DFT results

Compound; Space group; Method; Minimum VB1–VB2 splitting over states near the VBM [eV]; mh* along the lightest direction [m_e]; Depth of the highest opposite-spin valence state below the valence band maximum [eV]; Vertical energy spacing from the valence band edge to the next band below [eV]
Mg2Hf2C3N8; No. 166; r2SCAN; 0.76; 1.82; 0.00; 0.84